Calculated properties

According to GGA-PBEsol, Ga/P co-substituted anatase TiO2 with 1 Ga and 1 P on the Ti sublattice per 8 f.u. (lowest arrangement found, stress-free, space group P1, the ideal anatase cell's axes a ≤ b, single domain at 0 K and fixed strain) (remark: the same calculation in r2SCAN+rVV10 missed its lab check; the cell is polar, so this may be a frozen ferroelectric's response) has a static relative permittivity εr (lowest principal value) of 16.1, a second-largest principal static dielectric constant of 36.0 and a largest principal zero-frequency dielectric constant of 38.4. At the DD-r2SCAN level, a N-on-B antisite defect (N_B) in BN [#216] (in its lowest form at each charge) (remark: not checked against measurements) shows a defect relaxation volume for q = 0 of 1.8 Å³, a dE_f/dε for biaxial strain in the (001) plane, tension positive, q = 0 of -72 meV/%, a strain derivative of the defect formation energy for uniaxial stress along [110] (tensile strain positive), charge state 0, minimum over defect orientations of -138 meV/% and a highest slope of formation energy vs. tensile strain among defect orientations, uniaxial stress along [110], charge 0 of 65 meV/%. At the HSE06 ΔSCF on r2SCAN+rVV10 geometries level, a surface Si atom (bonded to 4 O; 2.1 Å below the surface's top heavy atom; one of 2 alike) of F-terminated amorphous SiO2 (4.1 F nm⁻²) (remark: its lab check passed, but had no case like this; one small patch, and a learned potential made the glass; the surface is metastable, as it has a lower form) shows a Si 2p3/2 core ionization energy (vacuum-level reference, calibrated using one measured peak) of 109.70 eV and a Si 2p3/2 binding energy shift relative to the substrate peak of 0.13 eV. According to PBEsol ΔSCF on r2SCAN+rVV10 geometries, a C atom (bonded to 3 H and Hf, and to 2 Mo of the surface) of intact adsorbed HfCp2Me2 on bare Mo(110) slab (coverage 0.89 per nm²) (remark: not checked against measurements; partly dissociated, with a bond stretched by over 18%; at best metastable, as a reacted form is lower) has a core-level C 1s binding-energy shift (relative to C bonded to 3 H and Hf in gaseous HfCp2Me2, after adding the adsorbate-free surface's work function) of 0.78 eV. At the r2SCAN+rVV10//rev-vdW-DF2 level, the reaction 4/3 RuAl(s) + Al(CH3)2Cl(g) → 2/3 Ru2Al3(s) + 1/3 AlCl3(s) + 1/2 C(s) + 3/2 CH4(g) (remark: this method missed its lab check, putting depositions too far uphill) shows a ΔEel for the reaction of -1.81 eV, a Gibbs reaction energy at 200 °C, all gases at 1 bar each of -1.62 eV, a Gibbs reaction energy at 300 °C, all gases at 1 bar each of -1.59 eV and a Gibbs reaction energy at 400 °C, all gases at 1 bar each of -1.55 eV. According to CCSD(T)//PBE0-D3(BJ), the gas-phase reaction SnH2F2 → SnHF2 + H has a bond dissociation enthalpy (BDE) at 298 K of 311.4 kJ mol⁻¹. According to LDA, P21/c HfO2 co-doped with 3.12% Al on the cation sublattice and 1.56% F on the anion sublattice (stress-free, one quasi-random Hf31AlO63F cell) (remark: not checked against measurements) has an energy above the polar orthorhombic phase (Pca2_1) of -49.5 meV per formula unit. At the RPBE on r2SCAN geometries level, Cu_Mo in a-Mo2C (mean over sites) (remark: not checked against measurements; a learned potential made the glass) shows an E_sub with μ_Cu and μ_Mo set to the bulk elements of 0.82 eV.